Calculated properties

We ran scalar-relativistic r²SCAN on an isolated system of one neutral chlorine atom and one neutral rubidium atom (lowest electronic state found, the interaction energy over the bare nuclei's repulsion) (remark: not checked against measurements) and found that its screening function φ(0.5 Å) is 0.0674, its screening function φ(0.6 Å) is 0.0460, its screening function φ(0.7 Å) is 0.0335, its screening function φ(0.8 Å) is 0.0252, its screening function φ(0.9 Å) is 0.0191 and its screening function φ(1 Å) is 0.0142.
When an isolated system of one neutral potassium atom and one neutral copper atom (lowest electronic state found, the interaction energy over the bare nuclei's repulsion) is calculated with scalar-relativistic r²SCAN (remark: not checked against measurements), the screening function φ(0.5 Å) is 0.0660, the screening function φ(0.6 Å) is 0.0420, the screening function φ(0.7 Å) is 0.0270, the screening function φ(0.8 Å) is 0.0181, the screening function φ(0.9 Å) is 0.0127 and the screening function φ(1 Å) is 0.00897.
We ran scalar-relativistic r²SCAN on an isolated system of one neutral cesium atom and one neutral platinum atom (lowest electronic state found, the interaction energy over the bare nuclei's repulsion) (remark: not checked against measurements) and found that its screening function φ(0.9 Å) is 0.00799, its screening function φ(1 Å) is 0.00557 and its screening function φ(1.1 Å) is 0.00385.
When an isolated system of one neutral arsenic atom and one neutral yttrium atom (lowest electronic state found, the interaction energy over the bare nuclei's repulsion) is calculated with scalar-relativistic r²SCAN (remark: not checked against measurements), the screening function φ(0.3 Å) is 0.133, the screening function φ(0.35 Å) is 0.105, the screening function φ(0.4 Å) is 0.0831, the screening function φ(0.45 Å) is 0.0668, the screening function φ(0.5 Å) is 0.0550 and the screening function φ(0.6 Å) is 0.0360.
When an isolated system of one neutral neon atom and one neutral strontium atom (lowest electronic state found, the interaction energy over the bare nuclei's repulsion) is calculated with scalar-relativistic r²SCAN (remark: not checked against measurements), the screening function φ(1.1 Å) is 0.00943, the screening function φ(1.2 Å) is 0.00711, the screening function φ(1.3 Å) is 0.00531, the screening function φ(1.4 Å) is 0.00391, the screening function φ(1.5 Å) is 0.00283 and the screening function φ(1.6 Å) is 0.00203.
We ran scalar-relativistic r²SCAN on an isolated system of one neutral indium atom and one neutral iridium atom (lowest electronic state found, the interaction energy over the bare nuclei's repulsion) (remark: not checked against measurements) and found that its screening function φ(0.4 Å) is 0.0611, its screening function φ(0.45 Å) is 0.0476, its screening function φ(0.5 Å) is 0.0379, its screening function φ(0.6 Å) is 0.0250, its screening function φ(0.7 Å) is 0.0167 and its screening function φ(0.8 Å) is 0.0112.
When an isolated system of one neutral hydrogen atom and one neutral neon atom (lowest electronic state found, the interaction energy over the bare nuclei's repulsion) is calculated with scalar-relativistic r²SCAN (remark: not checked against measurements), the screening function φ(2 Å) is 0.00164, the screening function φ(2.2 Å) is 0.000777 and the screening function φ(2.4 Å) is 0.000307.
When an isolated system of one neutral gallium atom and one neutral rhenium atom (lowest electronic state found, the interaction energy over the bare nuclei's repulsion) is calculated with scalar-relativistic r²SCAN (remark: not checked against measurements), the screening function φ(0.8 Å) is 0.0109 and the screening function φ(0.9 Å) is 0.00742.